Simulation summary

Q: What does Boltzmann equation in r²SCAN, with Ta's mass set to 92.9 give for CaTa2O4 (space group Pbcm) (temperature: 300, mass of: Ta, mass: 92.9)?
A: The κl,avg (300 K, BTE, r2SCAN, mass of one element modified) is 27.39 W m-1 K-1, the lattice thermal conductivity along the most conductive direction at 300 K (BTE, r2SCAN, atomic mass of one element changed) is 37.19 W m-1 K-1, the lattice thermal conductivity along the least conductive direction at 300 K (BTE, r2SCAN, one element's atomic mass modified) is 11.58 W m-1 K-1, the ratio of maximum to minimum directional lattice thermal conductivity at 300 K from the Boltzmann transport equation with r2SCAN and an altered atomic mass for one element is 3.21, the direction-averaged κL at 300 K without isotope scattering (r2SCAN phonon BTE, modified atomic mass for one element) is 27.99 W m-1 K-1 and the average phonon linewidth-to-frequency ratio at 300 K from the r2SCAN Boltzmann transport equation with the mass of one element modified is 0.52 %.

Q: What does a photodiode's simulation (drift-diffusion, with HSE06's gap and AMSET on r²SCAN's bands) give for chalcopyrite Ga₀.₅Al₀.₅N (wavelength: 193, thickness: 2000, diameter: 80, bias: 5, gap: HSE06, bands: semilocal)?
A: The photodiode f_3dB is 14.22 GHz, the photodiode quantum efficiency (QE) at 193 nm is 100 %, the bandwidth-efficiency product is 14.22 GHz and the saturation photocurrent per unit area is 1497.6 A/cm².

Task: estimate the r2SCAN meta-GGA result for a (120)-oriented surface of orthorhombic Mo₃C₂ (space group Pmn2₁).
Answer: E_surf 2.69 J m⁻²

Task: estimate the r²SCAN0 result for orthorhombic lanthanum(III) tungstate (space group Pbcn).
Answer: theoretical direct band gap 7.48 eV, density ρ 4.19 g/cm^3 and signed distance to the hull of all other phases (positive above) 45 meV atom⁻¹
In experiments on La2W3O12 (C2/c), the density is 6570 kg/m³.

Q: What does r2SCAN meta-GGA give for Fe3Sn2S2 (space group R-3m)?
A: The density ρ is 6.54 g/cm^3, the signed distance to the hull of all other phases (positive above) is 111 meV atom⁻¹, the cohesive energy Ec is 3.98 eV/atom and the electronic density of states at the Fermi level N(EF) is 0.45 per eV per atom.

Q: What does r²SCAN+rVV10 give for trigonal ScBi₂KRb₂S₆ (space group P-3m1)?
A: The modulus of rigidity (G) is 28 GPa and the modulus of elasticity is 70 GPa.

Task: estimate the HSE06, without spin-orbit coupling result for tetragonal VBO₄ (space group I4₁/amd) (wavelength: 450, thickness: 1000, diameter: 30, bias: 2, gap: HSE06, bands: semilocal).
Answer: theoretical photodiode band gap 2.39 eV

Task: estimate the r2SCAN meta-GGA result for Ti3Ag5Au2C2 (space group P-3m1).
Answer: net magnetic moment μ 0.00 μB per atom